Q: What does r2SCAN give for ZnCo5Hf2B2 in P4/mbm, no. 127?
A: The net magnetization is 0.0 μB per atom.

Q: What does r2SCAN+rVV10 give for MoO2F5 in Immm, no. 71?
A: The net magnetization is 0.4 μB per atom.

Task: estimate the r2SCAN result for Ti4Ni3Cu in P2.
Answer: net magnetization 0.1 μB per atom

Q: What does r2SCAN+rVV10 give for SnAg2NaCl8 in P2/m, no. 10?
A: The net magnetization is 0.0 μB per atom.